First-principles data

YOBr (P4/nmm)
functional: PBE0
net spin moment: 0.00 μB per atom

RhCu₃H (C2/m, monoclinic)
functional: r2SCAN meta-GGA
volume per atom: 10.3 Å³ per atom

Ba₂IrO₄ (C2, monoclinic)
functional: r2SCAN meta-GGA
remark: with spin-orbit coupling
E_hull (compound itself excluded from the hull): 31 meV atom⁻¹

K₈Tl₃Zn₂F₁₅ (I4mm, tetragonal)
functional: r2SCAN meta-GGA
net spin moment: 0.00 μB per atom

MnFe₂Sn₃ (Cmmm, orthorhombic)
functional: r2SCAN meta-GGA
largest atomic magnetic moment: 3.24 μ_B
saturation magnetization: 0.78 T
modulus of the electron spin polarization P(EF): 14 %
energy change from FM to the most stable non-FM ordering: 9 meV per magnetic atom

ordered LiGa₀.₅Al₀.₅O₂ (R3̄m, rhombohedral)
functional: HSE06 hybrid DFT
net spin moment: 0.00 μB per atom

TlAgMgCdSe₄ (P222₁, orthorhombic), neutral thallium vacancy
functional: r2SCAN meta-GGA
vacancy-induced change in total magnetic moment: 1 μ_B

KCu₂VO₅ (P4mm, tetragonal)
functional: a learned potential, on a structure that the potential relaxed and DFT didn't
MLIP-relaxed volume (no DFT relaxation): 13.87 Å³ per atom
MLIP formation energy (MLIP-relaxed structure, no DFT relaxation): -1.557 eV/atom
MLP-predicted formation energy with respect to competing phases for a structure relaxed by the MLP only, without DFT: 141 meV atom⁻¹